Calculated properties

DFT (r2SCAN) run on RbAg2PSeS3 (Cm) finished: Rb 4p PDOS per atom integrated over occupied states = 6.0, centroid of the occupied Rb 4p PDOS (E_VBM = 0) = -10.74 eV, Ag 4d PDOS per atom integrated over occupied states = 9.9, centroid of the occupied Ag 4d PDOS (E_VBM = 0) = -3.54 eV, P 3p PDOS per atom integrated over occupied states = 2.8, Se 4p PDOS per atom integrated over occupied states = 4.7